Computed values

With GW (G0W0 from PBE), we obtain for wurtzite magnesium monoxide (P6$_3$mc, #186) (shear strain of +5.4% between the [1$\bar{1}$00] and [0001] directions) a computed electronic band gap of 5.44 eV. Measurements on unstrained MgO (Fm-3m) find a band gap of 7.67 eV (ground-state structure, not zinc-blende).
Calculations on Ga$_2$InLuO$_6$ (R3, #146) with HSE06@PBE yield a computed electronic band gap of 4.32 eV.
With PBEsol, we obtain for Ga$_2$LaO$_6$Y (P4/mmm, #123) a computed electronic band gap of 3.01 eV.
Calculations on CuInO$_6$Sn$_2$ (Pmm2, #25) (uniaxial [001] strain of +2.4%) with HSE03 yield a computed electronic band gap of 0.00 eV.
Calculations on a sheet of Ga2SeS with WC yield a computed electronic band gap of 2.22 eV.
Calculations on ordered Sn$_{0.5}$Si$_{0.5}$O$_2$ (Cmmm, #65) ((010) plane strained biaxially by +1%) with GW (G0W0 from PBE) yield a computed electronic band gap of 3.80 eV.
Calculations on ordered Ba$_{0.5}$Sr$_{0.5}$Hf$_{0.5}$Zr$_{0.5}$O$_3$ (Pmmm, #47) (uniaxial [001] strain of +0.5%) with LDA yield a computed electronic band gap of 3.28 eV.
Calculations on HfLi$_2$N$_2$ (P$\bar{3}$m1, #164) with GW (G0W0 from PBE) yield a computed electronic band gap of 2.76 eV.
Calculations on ordered BaZr$_{0.5}$Hf$_{0.5}$O$_3$ (P4/mmm, #123) with HSE06@PBE yield a computed electronic band gap of 5.19 eV.
Calculations on Pb6S5Se (P-3m1) (+2.4% biaxial strain in the (0001) plane, other dimensions held) with LDA yield a computed electronic band gap of 0.32 eV.
With SCAN, we obtain for wurtzite zinc monosulfide (P6$_3$mc, #186) ((10$\bar{1}$0) plane strained biaxially by +1.5%) a computed electronic band gap of 2.58 eV. Experimentally, unstrained ZnS (2H, P63mc) has a band gap of 3.91 eV (2 K, gap at Gamma).
Calculations on Al$_3$Co$_2$CuW$_2$ (Pmmm, #47) ((100) plane strained biaxially by -0.75%) with PBE yield a computed electronic band gap of 0.00 eV.
Calculations on ordered GaP$_{0.25}$As$_{0.5}$Sb$_{0.25}$ (P3m1, #156) with HSE06 (remark: doubtful: the step to a band edge, which was taken from another method's bands, may not hold here) yield a computed electronic band gap of 0.29 eV.
With PBE, we obtain for Y2Sc4InN7 (R3m) (+1% biaxial strain in the (11-20) plane) a computed electronic band gap of 0.33 eV.
Calculations on MgTe (P63mc) with PBEsol yield a computed electronic band gap of 2.38 eV. When MgTe (phase not stated) is measured, the band gap is 3.5 eV (approximate value).
With AM05, we obtain for Cs4NaLiSb2Cl12 (I4/mmm) (-3% uniaxial strain along [001], other dimensions held) a computed electronic band gap of 0.96 eV.
With r2SCAN, we obtain for Y2Sc2GaN5 (C2/m) (on the lattice of Y2Sc2InN5) a computed electronic band gap of 1.02 eV.
Calculations on epsilon-Fe2N-type tungsten hemicarbide (-2.25% equibiaxial strain in (0001), other strain components zero) with rSCAN yield a computed electronic band gap of 0.00 eV. When unstrained W2C (hexagonal) is measured, the band gap is 0 eV (a metal, no gap).
Calculations on CuHf (Pm$\bar{3}$m, #221) with revPBE yield a computed electronic band gap of 0.00 eV.
Calculations on ordered In$_{0.25}$Al$_{0.75}$P$_{0.5}$As$_{0.5}$ (Pmm2, #25) (+3% equibiaxial strain in (010), other strain components zero) with GW (G0W0 from PBE) yield a computed electronic band gap of 1.72 eV.
Calculations on Ga2PAs (P-4m2) with GW (G0W0 from PBEsol) yield a computed electronic band gap of 1.50 eV. As measured, GaP0.5As0.5 (alloy, F-43m) has a band gap of 2.05 eV.
Calculations on ordered Ge$_{0.25}$Si$_{0.75}$ (P3m1, #156) with PBEsol yield a computed electronic band gap of 0.44 eV.
With GLLB-SC, we obtain for Al2PAs (P-4m2) (+3% shear strain between [100] and [001]) a computed electronic band gap of 2.13 eV.
Calculations on AgCuNi$_4$Sn$_2$ (P4/mmm, #123) (shear strain of +1.5% between the [100] and [001] directions) with LDA yield a computed electronic band gap of 0.00 eV.